Computed values

WC gives CaLaCu2Ge4 (space group Amm2) (remark: doubtful: it includes the strain energy of another functional's geometry) a formation energy of -0.53 eV per atom.
HSE06 predicts that La2PdPtGa2N2 (space group P-4m2) (1 + 1 superlattice) (remark: doubtful: it includes the strain energy of another functional's geometry) has a formation energy of -1.10 eV per atom.
PBEsol gives Nb2NiRu (space group #47) ((3,3) superlattice) a formation energy of -0.16 eV per atom.
SevenNet-0 (machine-learned potential) predicts that FeScW (space group #74) has a formation energy of -0.15 eV per atom.
PBEsol gives Fe2In (space group #164) a formation energy of 0.19 eV per atom.
BEEF-vdW gives TiWCoCu (space group Pm) (remark: doubtful: it includes the strain energy of another functional's geometry) a formation energy of 0.06 eV per atom.
r²SCAN+rVV10 gives NbSSe (space group #12) (remark: doubtful: it includes the strain energy of another functional's geometry) a formation energy of -1.11 eV per atom.
PET-OMat-S (machine-learned potential) predicts that PdB (space group Pnma) (remark: doubtful: it relaxed to a cell whose proportions differ from the given one's by over 8%) has a formation energy of -0.02 eV per atom.